compound & system & functional & remark & result \\
\hline
one Mo atom on free-standing monolayer 1T-ZrS2 with one S vacancy in the upper face & where it lands from above, in a periodic sheet of 47 atoms & r2SCAN+rVV10 & - & ε_HOMO relative to E_vac on the atom's side -5.52 eV; lowest unoccupied molecular orbital (LUMO) energy with respect to the vacuum on the atom's side of the sheet -4.81 eV \\
gaseous SnHI2⁻ & singlet, anion of: hydridodiiodotin & ωB97X-D3(BJ) & - & Hirshfeld partial charge on tin -0.03 e; Hirshfeld partial charge on hydrogen -0.17 e; Hirshfeld partial charge on each iodine atom -0.40 e \\
a-SiO2 (1 OH per 6 Si, Si36O75H6 supercell) & reaction Si-OH + HCl → Si-Cl + H2O of one molecule with one Si-OH bond, at a representative 1.62 Å Si–O bond, with the attacked Si coordinated by 4 O, and the leaving O by 1 H and 1 Si at 114° to that bond & r2SCAN+rVV10 & barely checked against measurements; the glass is a bond-switching model; probably about 0.2 eV too low, to judge by coupled cluster on molecules; the highest of 2 saddles & E_TS (vs. free gas + empty glass) 0.89 eV; E_a (from the molecule's lowest state next to the bond) 1.40 eV \\
gas-phase TiCl3⁺ production via e⁻ + Ti(SiH3)Cl3 → TiCl3⁺ + SiH3 + 2e⁻ & - & ωB97M-V//ωB97X-D3(BJ) & not checked against measurements & thermodynamic threshold (T = 0 K) 10.77 eV \\
exchange reaction IrF6(g) + Al(CH3)3(g) → Ir(CH3)F5(g) + Al(CH3)2F(g) & - & ωB97M-V//ωB97X-D3(BJ) & not checked against measurements; strong spin-orbit coupling is left out & heat of reaction ΔH at 298 K -205.9 kJ/mol; Δ_rG(100 °C, 1 bar) -223.6 kJ/mol; Δ_rG(200 °C, 1 bar) -227.9 kJ/mol; Δ_rG(300 °C, 1 bar) -232.2 kJ/mol; Δ_rG(400 °C, 1 bar) -236.4 kJ/mol \\
an adlayer of NH on Si-terminated C54-TiSi2(111) & 1.36 nm² cell & optB88-vdW//rev-vdW-DF2 & not checked against measurements; the surface itself rearranges; a forced packing, past saturation & average formation energy per adsorbate at a coverage of 16.9 nm⁻², relative to gas-phase NH3 and H2 -0.35 eV \\
Si0.5Ge0.5(100)-(2×1) with one H per dimer atom & etch step (*Si)GeF3 + HF(g) → *SiH + GeF4(g) (HF breaking the last Ge-Si back bond; once the site has reacted with 2 HF), initial Ge site coordination: 3 F at 1.72/1.74/1.74 Å + 1 Si at 2.39 Å, A_cell = 1.22 nm² & ωB97M-V//r2SCAN+rVV10 with a CCSD(T) cluster correction & r2SCAN+rVV10 missed its lab check on barriers; a lower path may exist; one random arrangement of the alloy & forward activation barrier starting from the adsorbed reactant 2.42 eV; TS energy relative to separated reactants 2.07 eV; E_TS − E_products(ads) 2.21 eV \\
the gas-phase ion-pair formation e⁻ + RhH(CO)3 → RhH(CO)2⁻ + CO⁺ + e⁻ & - & CCSD(T)//ωB97X-D3(BJ) & not checked against measurements & thermodynamic threshold (T = 0 K) 14.19 eV \\
reaction CHC* + O* → C2* + OH* on the Ru(0001) surface & - & rev-vdW-DF2 & - & C–H distance in the transition state, breaking bond 1.44 Å; hydrogen-oxygen distance in the activated complex (bond being formed) 1.22 Å; ν‡ (magnitude of the imaginary frequency, fixed slab) 1492 cm^-1; q_Bader(ads) at the TS -1.41 e; ZPE(TS) − ZPE(reactant state) -0.15 eV \\
bare Mo(110) slab & C atom (in C2H6N; bonded to 3 H and N; one of 2 alike) of the adsorbed product of the step Hf(NMe2)4 → Hf(NMe2)3* + NMe2*, coverage 0.89 × 10¹⁴ cm⁻² & r2SCAN+rVV10 & the product may have lower forms & d_C-H 1.10 Å; d_C-N 1.47 Å; perpendicular height above the outermost heavy atom of the adsorbate-free substrate 2.8 Å \\
amorphous In-Zn oxide (In:Zn = 1:3) & In atom (neighbours O at 2.13, 2.14, 2.16, 2.21, 2.22 and 2.38 Å; nearest metal Zn at 3.02 Å), defect-free, quenched sample 2 & r2SCAN ΔSCF & not checked against measurements; a learned potential made the glass & In 3d core-level shift (CLS) from the mean In binding energy in the pristine film -0.17 eV \\
AlN & Zn incorporated on the Al sublattice, total magnetic moment 2 μB for q = +1 and 1 μB for q = 0 & HISS & such barriers missed their lab check, and real ones can be far lower & classical activation energy for hole capture at charge 0, from the CC diagram 0.03 eV; Marcus-theory energy barrier to hole capture, initial charge 0 0.04 eV \\